DFT results

pseudobrookite-type O$_5$Sc$_2$Ti by HSE06+BSE -> E$_B$ of the lowest-lying direct exciton 0.903 eV, lowest bright exciton energy 4.104 eV, refractive index at λ = 589 nm from the Bethe–Salpeter equation 2.189
AsF$_3$Ge$_3$O$_4$ (space group R3, #146) by HSE06+BSE -> E$_B$ of the lowest-lying direct exciton 1.010 eV, lowest bright exciton energy 4.316 eV, refractive index at λ = 589 nm from the Bethe–Salpeter equation 2.015
BaMgF4 (space group Cmcm) by HSE06+BSE -> E$_B$ of the lowest-lying direct exciton 1.259 eV, lowest bright exciton energy 8.192 eV, refractive index at λ = 589 nm from the Bethe–Salpeter equation 1.546 [experiment: BaMgF4 (Cmc21): refractive index 1.4436 (single crystal, least principal value)]
Kr (krypton) (space group Im$\bar{3}$m, #229) by HSE06+BSE -> E$_B$ of the lowest-lying direct exciton 2.034 eV, lowest bright exciton energy 6.608 eV, refractive index at λ = 589 nm from the Bethe–Salpeter equation 1.472 [experiment: Kr (fcc, Fm-3m): exciton binding energy 1.53 eV (Wannier series Rydberg from n>1 states; n=1 exciton deviates, exciton series spectra); Kr (solid, Fm-3m): refractive index 1.367 (at 589 nm, 67 K)]
ZnO2 (space group Pa-3) by HSE06+BSE -> E$_B$ of the lowest-lying direct exciton 1.100 eV, lowest bright exciton energy 3.496 eV, refractive index at λ = 589 nm from the Bethe–Salpeter equation 1.912
CsRb$_{2}$CdF$_{5}$ (space group Immm, No. 71), under biaxial strain of -2.25% in the (100) plane by HSE06+BSE -> E$_B$ of the lowest-lying direct exciton 1.281 eV, refractive index at λ = 589 nm from the Bethe–Salpeter equation 1.557
C4H12I4N2 (space group P-1), at 9 GPa by G0W0+BSE -> E$_B$ of the lowest-lying direct exciton 0.612 eV, lowest bright exciton energy 2.576 eV
La4PtO8 (space group Cmmm) by HSE06+BSE (remark: doubtful) -> E$_B$ of the lowest-lying direct exciton 1.212 eV
elpasolite YKRb$_2$F$_6$ (space group Fm$\bar{3}$m, cubic) by HSE06+BSE -> E$_B$ of the lowest-lying direct exciton 1.613 eV, lowest bright exciton energy 6.770 eV, threshold energy for strong absorption (10 per micrometer) 6.571 eV, optical reflectivity at a wavelength of 589 nm 3.656 %, refractive index at a wavelength of 589 nm 1.473
N$_6$Zn (space group C2, #5), +1.6% (010) biaxial strain by HSE06+BSE -> E$_B$ of the lowest-lying direct exciton 2.590 eV, lowest bright exciton energy 4.151 eV
Ba$_2$Cl$_2$O$_2$Zn (space group C2/m, #12), fixed Sr$_2$ZnO$_2$Cl$_2$ cell by HSE06+BSE -> E$_B$ of the lowest-lying direct exciton 0.953 eV, refractive index at λ = 589 nm from the Bethe–Salpeter equation 1.975
NaScAg$_{2}$Cl$_{6}$ (space group R3, No. 146), P = 6 GPa by G0W0+BSE -> E$_B$ of the lowest-lying direct exciton 1.090 eV, lowest bright exciton energy 4.890 eV, refractive index at λ = 589 nm from the Bethe–Salpeter equation 1.867